formula	symmetry	system	functional	remark	net magnetization [μB/atom]
(100)-oriented IrCs2Cl4Br2 surface	I4/mmm, No. 139	3.7 Å film	PBEsol	-	0.1
CoMn4Ti5	P4/mmm, No. 123	-	r2SCAN+rVV10	doubtful	0.3
(10-10)-oriented Fe3La2 surface	P-3m1, No. 164	10.5 Å film	MS-PBEl	-	0.9
copper tungstate	P21/c, No. 14	-	HSE06	not the ground state	0.2
(110)-oriented plutonium diantimonide surface	Cmce, No. 64	8.6 Å film	rVV10	-	1.8
VTiZr2Te8	C2/m, No. 12	-	v2-sregTM	-	0.1
(010)-oriented Sn2VBaF8 surface	P-1, No. 2	5.5 Å film	HISS	-	0.2
(100)-oriented IrUSi3 surface	I4mm, No. 107	4.1 Å film	PBEsol+D3(BJ)	-	0.4
(100)-oriented BiGd2O2 surface	I4/mmm, No. 139	3.9 Å film	PBEsol	-	2.9
Fe3N2	Pnma, No. 62	-	HSE06	-	1.8
PbAgDy	P63mc, No. 186	-	HSE06	-	1.7
(010)-oriented Ni2Pt surface	Cmcm, No. 63	11.0 Å film	optB88-vdW	-	0.6